DFT results

According to DFT (r2SCAN), orthorhombic MnGa₂Si₃ (Pmm2) has a net spin moment of 0.05 μ_B/atom.
According to r2SCAN+rVV10, monoclinic MnGeSi₂N₅ (Cm) has a net spin moment of 0.00 μ_B/atom.
At the DFT (r2SCAN) level, post-aragonite SrCO3 (Pmmn) shows a net spin moment of 0.00 μ_B/atom.
At the r2SCAN+U+rVV10 level, cubic Fe₃TeI₄ (P2₁3) (remark: the magnetic order is undecided) shows a net spin moment of 0.00 μ_B/atom.